Computed values

| Compound | Case | Method | Remark | Change in E_ads with respect to the pristine surface (positive = less strongly bound) [eV] |
|---|---|---|---|---|
| SiH3N(CH3)2 adsorbed on Si-terminated C54-TiSi2(111) precovered with 3.9 (Cp) per nm² | 1.82 nm² cell | optB88-vdW//rev-vdW-DF2 | the same calculation in rev-vdW-DF2 missed its lab check on clean surfaces; it may split as it lands; an adsorbed state may be short-lived; the layer has a lower arrangement that the search missed; the clean surface's cell may differ in width; it binds differently on the clean surface | 0.41 |
| NH2 adsorbed on Ru(0001) precovered with 1.9 (MeCp) per nm² | 1.59 nm² cell | RPBE//rev-vdW-DF2 | the same calculation in rev-vdW-DF2 missed its lab check on clean surfaces; the clean surface's cell may differ in width | 0.22 |
| NH2NH adsorbed on Rh(111) precovered with 2.5 Me-amd per nm² | 1.57 nm² cell, Me-amd: N,N'-dimethylacetamidinate | rev-vdW-DF2 | this method missed its lab check on clean surfaces; the clean surface's cell may differ in width | 0.27 |
| SiCl4 adsorbed on Co/Si-terminated CoSi(100) precovered with 13.7 Si per nm² | 1.17 nm² cell | r2SCAN+rVV10//rev-vdW-DF2 | the same calculation in rev-vdW-DF2 missed its lab check on clean surfaces; the slab's lower magnetic state isn't used; it binds differently on the clean surface | 0.29 |
| CH2OH adsorbed on Mo(110) precovered with 1.1 PhMe per nm² | in-plane cell area 1.75 nm² | optB88-vdW//rev-vdW-DF2 | the same calculation in rev-vdW-DF2 missed its lab check on clean surfaces; the clean surface's cell may differ in width | 0.28 |
| NiCp(NO) adsorbed on Ni/Si-terminated NiSi(111) precovered with 7.8 Ni per nm² | in-plane cell area 1.16 nm² | r2SCAN+rVV10//rev-vdW-DF2 | the same calculation in rev-vdW-DF2 missed its lab check on clean surfaces; it binds differently on the clean surface | -0.56 |
| Al(CH3CH(CH2)CH3)3 adsorbed on Al-terminated θ-CuAl2(001) precovered with 2.7 (Cp) per nm² | 1.83 nm² cell | r2SCAN+rVV10//rev-vdW-DF2 | the same calculation in rev-vdW-DF2 missed its lab check on clean surfaces; an adsorbed state may be short-lived; it binds differently on the clean surface | 0.05 |
| W(CH3)6/WSi2(112) adsorption system (tetragonal phase, Si-terminated, 14.5 Si/nm² preadsorbed) | in-plane cell area 1.24 nm² | r2SCAN+rVV10//rev-vdW-DF2 | the same calculation in rev-vdW-DF2 missed its lab check on clean surfaces; an adsorbed state may be short-lived; the search may have missed a lower arrangement of the layer; it binds differently on the clean surface | -0.08 |